compound, symmetry, case, functional, remark, result
AsNbO4, "P21, monoclinic", "germanium substituting for arsenic, 1 out of 4", HSE, -, lattice parameter a 5.820 angstrom; b 5.539 angstrom; cell parameter along the c axis 7.029 angstrom; mean distance between the dopant and its 3 nearest neighbours 1.769 angstrom; change in average atomic volume 1.011 %
Sr2PdAuIn4, "Amm2, orthorhombic", "nickel substituting for palladium, 1 out of 4", r²SCAN, -, lattice parameter a 7.856 angstrom; b 4.540 angstrom; cell parameter along the c axis 11.28 angstrom; mean distance between the dopant and its 9 nearest neighbours 2.923 angstrom; change in average atomic volume -0.434 %
BaSr2AlO4F, "I4/mcm, tetragonal", "zinc substituting for aluminum, 1 out of 4", r²SCAN, -, lattice parameter a 6.890 angstrom; cell parameter along the c axis 11.33 angstrom; mean distance between the dopant and its 4 nearest neighbours 1.912 angstrom; change in average atomic volume 0.831 %
Ba3BiO, "Pm-3m, cubic", "indium substituting for bismuth, 1 out of 8", r²SCAN, -, lattice parameter a 5.457 angstrom; mean distance between the dopant and its 12 nearest neighbours 3.822 angstrom; change in average atomic volume 0.542 %
ScCu9Ga2, "R-3m, rhombohedral", -, GGA-PBEsol, -, lattice parameter a 4.823 angstrom; cell parameter along the c axis 23.48 angstrom
ordered PtS0.5Se0.5Te, "P-3m1, trigonal", "bromine substituting for sulfur, 1 out of 6", r²SCAN+D3(BJ), -, lattice parameter a 3.872 angstrom; cell parameter along the c axis 20.45 angstrom; mean distance between the dopant and its 3 nearest neighbours 2.788 angstrom; change in average atomic volume 2.369 %
Sr2FeNbO6, P21/c, -, r²SCAN, not the ground state, lattice parameter a 5.631 angstrom; b 5.610 angstrom; cell parameter along the c axis 9.719 angstrom
Rb3OI, "Pm-3m, cubic", "selenium substituting for iodine, 1 out of 8", r²SCAN, -, lattice parameter a 5.547 angstrom; mean distance between the dopant and its 12 nearest neighbours 3.740 angstrom; change in average atomic volume -1.550 %
Zr2Ti3NbN6, "P3m1, trigonal", "bismuth substituting for zirconium (site 1 of 2), 1 out of 8", r²SCAN, -, lattice parameter a 3.104 angstrom; cell parameter along the c axis 15.43 angstrom; mean distance between the dopant and its 6 nearest neighbours 2.417 angstrom; change in average atomic volume 1.724 %
AlN, "Fm-3m, cubic", "arsenic substituting for nitrogen, 1 out of 27", r²SCAN, -, lattice parameter a 4.091 angstrom; mean distance between the dopant and its 6 nearest neighbours 2.229 angstrom; change in average atomic volume 4.320 %
chalcopyrite CuGaTe2, I-42d, "Zr substituting for Ga, 1 in 8", r²SCAN, -, lattice parameter a 6.046 angstrom; cell parameter along the c axis 12.16 angstrom; mean distance between the dopant and its 4 nearest neighbours 2.795 angstrom; change in average atomic volume 1.644 %
ZrTiN, "Pmmn, orthorhombic", "hafnium substituting for zirconium, 25% Hf substitution", r²SCAN, -, lattice parameter a 3.177 angstrom; b 4.106 angstrom; cell parameter along the c axis 6.598 angstrom; mean distance between the dopant and its 2 nearest neighbours 2.213 angstrom; change in average atomic volume -0.738 %
SrS3, "Aea2, orthorhombic", -, r²SCAN, -, lattice parameter a 6.920 angstrom; b 8.127 angstrom; cell parameter along the c axis 7.163 angstrom
Hf2TiSe6, -, 2D form, r²SCAN, -, lattice parameter a 6.429 angstrom; distance between the outermost atomic planes 3.075 angstrom
ordered In0.625Ga0.375Se, "P3m1, trigonal", "aluminum substituting for indium (site 5 of 5), 1 out of 15", r²SCAN+D3(BJ), -, lattice parameter a 3.905 angstrom; cell parameter along the c axis 33.22 angstrom; mean distance between the dopant and its 4 nearest neighbours 2.486 angstrom; change in average atomic volume -0.669 %
KTlPb2Br6, "R3, rhombohedral", "antimony substituting for lead (site 1 of 2), 1 out of 6", r²SCAN, -, lattice parameter a 8.005 angstrom; cell parameter along the c axis 20.82 angstrom; mean distance between the dopant and its 6 nearest neighbours 2.953 angstrom; change in average atomic volume -0.172 %
TiV2WSi8, "P2, monoclinic", -, r²SCAN, -, lattice parameter a 4.583 angstrom; b 8.106 angstrom; cell parameter along the c axis 4.810 angstrom
La3Zn2Ga, "P4/mmm, tetragonal", -, r²SCAN, -, lattice parameter a 3.740 angstrom; cell parameter along the c axis 11.39 angstrom
NbRh, P4/mmm, "Sc substituting for Nb, 1 in 16", r²SCAN, -, lattice parameter a 2.872 angstrom; cell parameter along the c axis 3.809 angstrom; mean distance between the dopant and its 12 nearest neighbours 2.847 angstrom; change in average atomic volume 0.474 %
TiCo3, "C2/m, monoclinic", "tantalum substituting for titanium (site 1 of 2), 1 out of 9", r²SCAN, doubtful, lattice parameter a 8.810 angstrom; b 5.065 angstrom; cell parameter along the c axis 6.929 angstrom; mean distance between the dopant and its 12 nearest neighbours 2.572 angstrom; change in average atomic volume 0.216 %
Sr3Mg3In8, "Immm, orthorhombic", "yttrium substituting for strontium (17-fold site), 11.1% Y substitution", r²SCAN, -, lattice parameter a 4.834 angstrom; b 10.83 angstrom; cell parameter along the c axis 14.49 angstrom; mean distance between the dopant and its 17 nearest neighbours 3.648 angstrom; change in average atomic volume -1.146 %
Ga7AlP8, R3m, -, r²SCAN, -, lattice parameter a 3.857 angstrom; cell parameter along the c axis 75.58 angstrom
TaIr, "Pmma, orthorhombic", "cadmium substituting for iridium (site 2 of 2), 1 out of 12", r²SCAN, -, lattice parameter a 13.82 angstrom; b 2.863 angstrom; cell parameter along the c axis 4.860 angstrom; mean distance between the dopant and its 12 nearest neighbours 2.856 angstrom; change in average atomic volume 1.025 %
L10 CoPt, P4/mmm, "As substituting for Pt, 1 in 16", r²SCAN, -, lattice parameter a 2.666 angstrom; cell parameter along the c axis 3.776 angstrom; mean distance between the dopant and its 12 nearest neighbours 2.680 angstrom; change in average atomic volume 0.525 %